First-principles data

r²SCAN+rVV10 gives rhombohedral Bi$_8$S$_3$ (R-3m, #166) a net moment of 0.0 μB per atom.
r2SCAN predicts that rhombohedral V$_2$Mn$_3$CoGa$_2$ (R3m, #160) has a net moment of 1.0 μB per atom.
OFR2 gives hexagonal CoRuGa (P6$_3$/mmc, #194) a net moment of 0.7 μB per atom.
r2SCAN predicts that GdY3V4O16 (C222) (remark: the magnetic order is undecided) has a net moment of 0.3 μB per atom.
r²SCAN+U predicts that BaCrF5 (P212121) has a net moment of 0.0 μB per atom.
r2SCAN gives tetragonal Ir$_3$Ge (I4/mcm, #140) a net moment of 0.0 μB per atom.
r2SCAN gives AlTa3O9 (C2/c) a net moment of 0.0 μB per atom.
r²SCAN+U gives triclinic Ca$_3$V$_{10}$O$_{25}$ (P1, #1) (remark: the magnetic order is undecided) a net moment of 0.2 μB per atom.
r2SCAN gives orthorhombic CoPTe (Pbca, #61) a net moment of 0.0 μB per atom.
r2SCAN predicts that hexagonal TiReSi (P-62m, #189) has a net moment of 0.0 μB per atom.
r2SCAN predicts that orthorhombic Th$_2$AlSi$_2$ (Immm, #71) has a net moment of 0.0 μB per atom.
r2SCAN predicts that orthorhombic ZrTi$_2$Bi (Cmcm, #63) has a net moment of 0.0 μB per atom.
r2SCAN predicts that cubic Sc$_3$GaN (Pm-3m, #221) has a net moment of 0.0 μB per atom.
rev-vdW-DF2 predicts that monoclinic hafnium triselenide (P2$_1$/m, #11) has a net moment of 0.0 μB per atom.
r2SCAN gives spherocobaltite (cobalt(II) carbonate) a net moment of 0.0 μB per atom.
HSE06 predicts that monoclinic ZrSi$_2$O$_6$ (C2/c, #15) has a net moment of 0.0 μB per atom.